1. HfCrAsO₆ in P3̄1c, No. 163: r²SCAN+U bulk modulus 235 GPa